formula & space group & system & method & remark & formation energy with Fermi level at valence band top (charge +1) [eV] \\
\hline
monoclinic Ba₃As₂P₄O₁₆ & C2/c & Cl-on-O substitution, at (0.08, 0.07, 0.07), Wyckoff 8f, defect E_form minimized over allowed chemical potentials & r2SCAN with HSE06 band edges & further charges may be stable & -1.09 \\